First-principles data

According to r²SCAN ΔSCF on r²SCAN+rVV10 geometries, a surface Ru atom (bonded to H, 6 Al and 4 Ru, and to C of the adsorbate; 0.1 Å above the adsorbate-free surface's top heavy atom) beside reacted AlMe2(OiPr) (split into C4H10AlO (on Al and Ru) and CH3 (on Ru)) on bare RuAl (110) substrate (adsorbed at a surface density of 1.00 × 10¹⁴ per cm²) (remark: its lab check passed, but had no case like this; other products may be lower) has a Ru 3d5/2 binding energy shift relative to the substrate peak of 0.13 eV, a Ru 3d5/2 core-level shift excluding final-state screening, relative to the same line of the substrate of 0.24 eV and a Ru 3d5/2 core-level shift from the substrate line (final-state part only) of -0.11 eV. At the optB88-vdW//r²SCAN+rVV10 level, bis(ethylcyclopentadienyl)ruthenium adsorbed on a full inhibitor layer of butanal (bound by butanal → C4H7O* + ½ H2; 5.9 per nm²), less one molecule per cell, on Mo(110) (clean surface) (1.54 nm² periodic slab model) (remark: not checked against measurements) shows a molecular ΔE_ads (negative for binding) of -0.91 eV. At the r2SCAN level, a free-standing 0.95 nm diameter [110] nanowire of CuAl2 (I4/mcm) (42 atoms per repeat, as Al28Cu14) (remark: not checked against measurements) shows a per-atom excess energy E_exc vs. bulk (0 K) of 0.525 eV per atom and an excess energy per unit nominal surface area at 0 K of 1.39 J m⁻². According to harmonic transition-state theory on r²SCAN+rVV10//rev-vdW-DF2, the reaction H2O* + O* → 2 OH* on Al-terminated γ-TiAl(110) (remark: the same calculation in rev-vdW-DF2 missed its lab check on barriers; the slab's lower magnetic state isn't used) has a log10 of the forward rate coefficient in s⁻¹ per surface site at 200 °C, for unit coverages of the reactants of 11.1, a log10 of the forward rate coefficient in s⁻¹ per surface site at 300 °C, for unit coverages of the reactants of 11.2, a log10 of the forward rate coefficient in s⁻¹ per surface site at 400 °C, for unit coverages of the reactants of 11.4 and a 300 °C reverse rate constant per site at unit coverages, log10(k/s⁻¹) of 13.1. At the HSE06 ΔSCF on r²SCAN geometries level, a Ga atom (neighbours O at 1.84, 1.86 and 1.88 Å; H at 1.58 Å; nearest metal Ga at 3.22 Å; 1.58 Å from the defect) at an O vacancy holding one H (charge -1; as H on metal; the missing O was bonded to 2 In and 1 Ga; nearest metals Ga at 1.6 Å, In at 2.3 Å, Ga at 3.3 Å, In at 3.6 Å and In at 3.7 Å) in reduced-density amorphous InGaZnO4 (ρ = 4.75 g cm⁻³) (remark: not checked against measurements; a learned potential made the glass; metals trap two of the electrons, and in HSE06 such forms are almost never as stable as charge +1; without the cell's charged background, about 0.2 eV higher per unit of positive charge) shows a gallium 2p core-level binding energy minus its mean value in the film without defects of -0.12 eV. At the ωB97M(2)//PBE0-D3(BJ) level, the gas-phase reaction Zr(tBu)(OMe)3 → Zr(OMe)3 + tBu (remark: not checked against measurements) shows a bond strength as the dissociation enthalpy at T = 298 K of 253.3 kJ/mol. According to r²SCAN+rVV10, ClF3 adsorbed on Ru(0001) precovered with 1 ML H in fcc hollows (coverage 0.99 per nm², reacted: split into F2Cl (on Ru) and F (on Ru), 1 Cl-F bond opened) (remark: not checked against measurements; other products may be lower) has a reactive adsorption energy from the gas (negative if exothermic) of -2.97 eV. At the HISS level, an amorphous Al2O3/bixbyite In2O3(001) heterostructure containing a near-interface Mg_In center with extra H (distance to interface 1: 3.8 Å, bixbyite In2O3 side) (remark: one site in one model; the passivant doesn't stay bonded at the defect; the same calculation in HSE06 missed its lab check) shows an E_V-referenced ε(+2/0) of bixbyite In2O3 of 1.13 eV. At the PBEsol level, polar orthorhombic (Pca21) ZrO2 with Ga on 6.25% of the cation sites and compensating vacancies on 1.56% of the O sites (stress-free, one quasi-random Zr30Ga2O63 cell, uniform polarization reversal with oxygen crossing the cation planes, through Pbcm) (remark: not checked against measurements) shows a ferroelectric switching barrier of 126.0 meV per formula unit, an energy difference between the reversed and initial states at fixed dopant positions of 8.4 meV per formula unit and a spontaneous polarization P_s (half the switched charge along c) of 70.9 μC/cm². According to HSE06 ΔSCF on r²SCAN+rVV10 geometries, a surface F atom (bonded to Ti; level with the surface's top heavy atom; one of 6 alike) of fluorinated rutile TiO2(110), with 5.2 terminal F and 5.2 bridging F per nm² (remark: its lab check passed, but had no case like this; one of several forms of this termination; the surface is metastable, as it has a lower form) has a binding energy E_b of the fluorine 1s level with respect to the vacuum level on a scale anchored to one measured peak of 690.81 eV. At the ωB97X-D3(BJ) level, the gas-phase protolysis MoO2I2 + CH3OH → MoO2(CH3O)I + HI shows a ΔS of reaction at 1 bar and 298 K of -2.1 J/(mol K) and a reaction zero-point energy change ΔE_ZPE of -12.3 kJ/mol. At the DD-PBE0 on HSE06 geometries level, the Cr_Hf defect in monoclinic hafnia (P2_1/c, no. 14) (charge 0, spin 1, about C1 symmetry, nucleus: Cr with 6 O at 1.80 to 2.28 Å, part of the defect and with the most spin) (remark: not checked against measurements) shows a ⁵³Cr quadrupole coupling constant of 23.4 MHz. At the r²SCAN+rVV10 level, a 5-atom Cu cluster on TiN(111), with a full layer of O in the places of the next N, and H on one O in three (most stable configuration found, no reaction with the surface) (remark: this method missed its lab check; the intact adatom is only metastable; an idealized termination) shows a binding energy per atom relative to isolated adatoms (positive = bound) of 1.32 eV and a detachment energy of one atom to an isolated adatom of 1.98 eV. At the HSE06 on r²SCAN+rVV10 geometries level, antipolar Pbca-Hf0.5Zr0.5O2 with 6.25% of the host cations replaced by yttrium and 6.25% by tantalum (unstressed, disorder represented by a single Hf14Zr14Y2Ta2O64 quasirandom cell) (remark: not checked against measurements) shows a top of the occupied states relative to that of the polar Pca2_1 phase, anion-aligned of -0.12 eV and a conduction band edge relative to that of the polar Pca21 phase, with levels aligned at the anions of -0.12 eV. According to HSE06, Y,Gd-codoped polar orthorhombic (Pca2_1) HfO2 with Y on 3.12% and Gd on 3.12% of the cation sites and compensating vacancies on 1.56% of the O sites (mechanically free, single Hf30YGdO63 SQS, monodomain, long axis as 1, polarization as 3, sign of P taken from the fluorite reference) (remark: not checked against measurements) has a d33 of -1.7 pm/V, a d31 of -3.5 pm/V, a d32 of -1.7 pm/V, a d15 of -3.6 pm/V, a d24 of 5.4 pm/V and an effective piezoelectric coefficient d33,f of a clamped film along c of -3.17 pm/V. At the r²SCAN+rVV10 level, NF3 adsorbed on an amorphous Al2O3 surface carrying 7.2 F per nm² (adsorbed as the whole molecule, 0.90 per square nanometre) (remark: not checked against measurements; partly dissociated, with a bond stretched by over 18%; one small patch, and a learned potential made the glass; the surface is metastable, as it has a lower form; at best metastable, as a reacted form is lower in r2SCAN+rVV10) shows an adsorption energy (negative if bound) of -0.57 eV. According to HSE06, Al on N's site in wurtzite AlN (P63mc) (in its lowest form at each charge) (remark: not checked against measurements) has a trace of the relaxation volume tensor for q = -1, E_F at the VBM of 22.1 Å³, a relaxation volume (charge state -1, electron reservoir at the CBM) of 15.1 Å³, a ∂E^f/∂ε_biax, (001) plane, tensile ε > 0, q = -1, E_F = VBM of -493 meV/%, a lowest slope of formation energy vs. tensile strain among defect orientations, uniaxial stress along [100], charge -1, Fermi level at the valence band maximum of -200 meV/% and a maximum strain derivative of the defect formation energy over orientations, uniaxial tension along [100], charge state -1, Fermi level at the VBM of -125 meV/%. At the RPBE on rescaled PBEsol geometries level, the (7 7 -1) surface of Ag (Fm-3m) (unreconstructed, vicinal to (110)) (remark: not checked against measurements) shows a surface energy per unit area of 0.6 J m⁻². According to HSE06-D3(BJ)//r²SCAN+rVV10, the reaction Zr(C2H5)2* + F* + C2H6(g) → Zr(C2H5)3* + HF(g) at the added Zr atom (originally bonded to 6 F) on β-ZrF4(100) bearing one additional ZrF4 unit (in-plane supercell area: 1.54 nm2) (remark: not checked against measurements) has a reaction energy ΔE for taking up the ligand of 2.91 eV. According to HISS, the V_La defect in hexagonal lanthana (total magnetic moment 1 μB for q = 0 and 0 μB for q = -1, metastable configuration at q = 0) (remark: the same atoms are lower as another defect) has a mass-weighted structural difference ΔQ = (Σ m_i ΔR_i²)^½ between charge states 0 and -1 of 3.82 amu^½ Å and a ΔR_max between charge states 0 and -1 of 0.30 Å. At the PBE0-D3(BJ) level, the gas-phase reaction Sn(NMe2)4 + HF → SnF(NMe2)3 + HNMe2 shows a magnitude of the imaginary vibrational frequency at the first-order saddle point of 232 cm^-1, a F···H separation in the TS structure for the bond undergoing scission of 1.148 Å, a Sn···N separation in the TS structure for the bond undergoing scission of 2.133 Å, a TS N-H bond distance (bond being made) of 1.255 Å and a TS Sn-F bond distance (bond being made) of 2.723 Å. According to r2SCAN, h-BN-like bulk Al0.75Sc0.25N (layers kept flat) with 18.8% of the cations replaced by Be and 6.25% of the N atoms removed for charge compensation (unstressed, disorder represented by a single Al27Sc12Be9N45 quasirandom cell) (remark: the same calculation in HSE06 missed its lab check) has a computed electronic band gap (counting any defect levels) of 2.0 eV. At the transition-state theory on rev-vdW-DF2//r²SCAN+rVV10 level, the etch step NF3(g) → F (on 1 Si) + NF2 (on 1 Si) (NF3 breaking its N-F bond) on dimer-reconstructed clean (100) surface of silicon, p(2×2) with buckled dimers (in-plane supercell area: 1.18 nm2) (remark: not checked against measurements) shows a log10 of the rate per vacant site in s⁻¹ for barrier crossing from the gas phase, 1 Torr and 25 °C of 4.3, a log10 of the rate per vacant site in s⁻¹ for barrier crossing from the gas phase, 1 Torr and 250 °C of 3.2 and a log10 of the rate per vacant site in s⁻¹ for barrier crossing from the gas phase, 1 Torr and 600 °C of 2.9. According to r²SCAN+rVV10, wurtzite-type Al0.67Sc0.33N containing Si at 12.5% of cation sites and charge-balancing cation vacancies at 4.17% of cation sites (zero stress, single Al24Sc16Si6N48 SQS, homogeneous polarization switching via the nonpolar h-BN-like phase) (remark: not checked against measurements) has a ferroelectric switching barrier of 126.5 meV per formula unit, an energy difference between the reversed and initial states at fixed dopant positions of -2.9 meV per formula unit and a spontaneous polarization P_s (half the switched charge along c) of 109.9 μC/cm². According to ωB97M-V//ωB97X-D3(BJ), the gas-phase dissociation WMe⁻ → W + CH3⁻ (remark: not checked against measurements; a ground state's spin is unsure) has a ΔE of dissociation at 0 K of 3.57 eV. According to r²SCAN+rVV10 on rescaled rev-vdW-DF2 geometries, a single platinum solute atom on a substitutional site 2.3 Å below the (111) surface of palladium (remark: the same calculation in rev-vdW-DF2 missed its lab check on pure metals) has a formation energy of substitutional Pt on the Pd site (referenced to the elemental solids) of -0.08 eV and a ΔE_seg (this site minus the equivalent site at 4.5 Å depth) of 0.04 eV. According to ωB97X-D3(BJ), gaseous Pt(CO)3(PH3) (name: tricarbonyl(phosphine)platinum) has a Pt–C interatomic distance (central atom to ligand) of 1.962 Å, an internuclear separation R(Pt–P) of 2.336 Å, a minimum C-Pt-C angle of 112 °, a ∠(C–Pt–C)_max of 113 ° and a C-Pt-P bond angle of 106 °. According to LDA, Al0.67Sc0.33N (wurtzite), La content 8.33% of cation sites ((0001) layer biaxially strained by 0%, one quasi-random Al28Sc16La4N48 structure, one polar domain) (remark: the same calculation in r2SCAN+rVV10 missed its lab check) has a piezoelectric modulus d33,f of a laterally clamped film along the surface normal of 13.11 pm/V. At the r²SCAN+rVV10//rev-vdW-DF2 level, the reaction CN* → C* + N* on Si-terminated CoSi2(111) precovered with 16.1 Si per nm² (periodic surface cell of 1.12 square nanometres) (remark: the same calculation in rev-vdW-DF2 missed its lab check on clean surfaces' barriers; the surface itself rearranges; the saddle has no imaginary mode on a rigid slab; the products may have a lower form, or attract) shows a reverse barrier referenced to the products adsorbed separately of 0.60 eV. At the rev-vdW-DF2 level, the surface reaction SiHOH_ads → OH_ads + SiH_ads on Mo5Si3(110), Si termination (remark: not checked against measurements) shows a Δ_rE for separately adsorbed species of 0.07 eV. At the PBEsol on r²SCAN geometries level, beryllium in place of an tungsten atom in amorphous W2N (average over sites) (remark: not checked against measurements; a learned potential made the glass; sites were chosen for an easy hop of the host's atom) shows an attractive interaction energy with a neighbouring W vacancy (negative if repulsive) of -0.15 eV and an excess activation energy of vacancy-mediated hopping over W's own (hop barrier difference less vacancy binding) of -0.57 eV. At the PBE0-D3(BJ) on r²SCAN+rVV10 geometries level, the reaction Si-O + H2S → Si-SH + H-O of one molecule with one Si-O bond in SiO2 glass (attack on the Si of an SiO4 unit at one 1.63 Å bond chosen for a low saddle point, leaving O shared by 2 Si with a bridging angle of 117°) (remark: barely checked against measurements; a learned potential made the glass; probably about 0.2 eV too low, to judge by coupled cluster on molecules) shows an E(TS) − E(free molecule) − E(empty glass) of 1.11 eV and a transition-state energy above the molecule's lowest state beside the bond of 1.37 eV.